First-principles data

GGA-PBEsol run on Cu (space group Fm-3m), randomly distributed substitutional Cl on Cu sites, 5.8 defects per 100 lattice sites finished: typical nearest-neighbor distance d(Cl–Cl) = 3.09 Å, typical dNN(Cl→Cu) = 2.38 Å, typical nearest-neighbor distance d(Cu–Cu) = 2.47 Å